Computed values

When CsPu₂Cl₁₁ in #72 is calculated with r2SCAN+U, the nearest-neighbour Pu–Cl distance is 2.47 Å and the nearest-neighbour Cs–Cl distance is 3.64 Å.
When CaEuP₂O₇ in #2 is calculated with r2SCAN, the nearest-neighbour P–O distance is 1.50 Å, the nearest-neighbour Ca–O distance is 2.29 Å and the nearest-neighbour Eu–O distance is 2.50 Å.
When Ti₄Ta₂Ge₅ in #72 is calculated with r2SCAN, the nearest-neighbour Ti–Ge distance is 2.48 Å, the nearest-neighbour Ta–Ge distance is 2.63 Å and the dNN(Ge–Ge) is 2.65 Å.
When SrPt₂As₂ in #14 is calculated with r2SCAN, the nearest-neighbour Pt–As distance is 2.49 Å and the nearest-neighbour Sr–Pt distance is 3.17 Å.
When CeBi₂O₄Cl in #123 is calculated with r2SCAN+U, the nearest-neighbour Bi–O distance is 2.25 Å, the nearest-neighbour Ce–O distance is 2.46 Å and the nearest-neighbour Bi–Cl distance is 3.40 Å.
When Nb₂NiS₄ in #12 is calculated with r2SCAN, the nearest-neighbour Ni–S distance is 2.39 Å and the nearest-neighbour Nb–S distance is 2.43 Å.
When GdCu(SeO₃)₂Cl in #2 is calculated with r2SCAN, the nearest-neighbour Se–O distance is 1.69 Å, the nearest-neighbour Cu–O distance is 1.92 Å, the nearest-neighbour Cu–Cl distance is 2.30 Å and the nearest-neighbour Gd–O distance is 2.32 Å.
We ran r2SCAN+rVV10 on PtAsSe4 in C2/m and found that its nearest-neighbour Pt–Se distance is 2.51 Å and its nearest-neighbour As–Se distance is 2.60 Å.
When CsIBr₄ in #15 is calculated with r2SCAN+rVV10, the nearest-neighbour I–Br distance is 2.69 Å and the nearest-neighbour Cs–Br distance is 3.65 Å.
When Ba5YS6 in C2/m is calculated with r2SCAN+rVV10, the nearest-neighbour Y–S distance is 2.85 Å and the nearest-neighbour Ba–S distance is 3.11 Å.
When La₂SeSF₂ in #99 is calculated with r2SCAN, the nearest-neighbour La–F distance is 2.59 Å, the nearest-neighbour La–Se distance is 3.01 Å and the nearest-neighbour La–S distance is 3.03 Å.
We ran r2SCAN on CrRh₂O₆ in #136 and found that its nearest-neighbour Cr–O distance is 1.89 Å and its nearest-neighbour Rh–O distance is 1.94 Å.
We ran r2SCAN on Tl₂GeF₆ in #164 and found that its nearest-neighbour Ge–F distance is 1.81 Å and its nearest-neighbour Tl–F distance is 2.96 Å.
When AgIn₁₂Bi₃ in #123 is calculated with r2SCAN, the nearest-neighbour Ag–In distance is 3.14 Å, the nearest-neighbour In–Bi distance is 3.14 Å and the dNN(In–In) is 3.14 Å.
We ran r2SCAN+rVV10 on NaSbTeS in #160 and found that its nearest-neighbour Sb–S distance is 2.83 Å, its nearest-neighbour Na–S distance is 2.86 Å and its nearest-neighbour Sb–Te distance is 3.02 Å.
When VCoP in #11 is calculated with r2SCAN, the nearest-neighbour Co–P distance is 2.18 Å and the nearest-neighbour V–P distance is 2.36 Å.
We ran r2SCAN on ZrRuPdAl in #216 and found that its nearest-neighbour Ru–Al distance is 2.74 Å, its nearest-neighbour Zr–Pd distance is 2.74 Å and its nearest-neighbour Zr–Ru distance is 2.74 Å.
We ran r2SCAN+rVV10 on Fr₂HgCl₂F₂ in #139 and found that its nearest-neighbour Hg–F distance is 2.47 Å, its nearest-neighbour Hg–Cl distance is 2.48 Å and its nearest-neighbour Fr–F distance is 3.16 Å.
When Hf₃NiP₂ in #62 is calculated with r2SCAN, the nearest-neighbour Ni–P distance is 2.19 Å, the nearest-neighbour Hf–P distance is 2.64 Å and the nearest-neighbour Hf–Ni distance is 2.65 Å.
When C₂₀H₁₂N₄NiS₈ in #2 is calculated with r2SCAN+rVV10, the nearest-neighbour C–H distance is 1.09 Å, the nearest-neighbour C–N distance is 1.16 Å, the dNN(C–C) is 1.36 Å, the nearest-neighbour C–S distance is 1.72 Å and the nearest-neighbour Ni–S distance is 2.13 Å.
We ran r2SCAN+rVV10 on LaInS3 in P21/m and found that its nearest-neighbour In–S distance is 2.45 Å and its nearest-neighbour La–S distance is 2.83 Å.
We ran r2SCAN+rVV10 on C8H10CdCl2N4 in Pc and found that its nearest-neighbour C–H distance is 1.08 Å, its nearest-neighbour C–N distance is 1.33 Å, its nearest-neighbour Cd–N distance is 2.24 Å and its nearest-neighbour Cd–Cl distance is 2.43 Å.
When Ca2Zn5Si3 in P4mm is calculated with r2SCAN, the dNN(Si–Si) is 2.35 Å, the nearest-neighbour Zn–Si distance is 2.40 Å and the nearest-neighbour Ca–Si distance is 3.13 Å.
When Rb₂SnGe₃O₉ in #176 is calculated with r2SCAN, the nearest-neighbour Ge–O distance is 1.72 Å, the nearest-neighbour Sn–O distance is 2.05 Å and the nearest-neighbour Rb–O distance is 2.90 Å.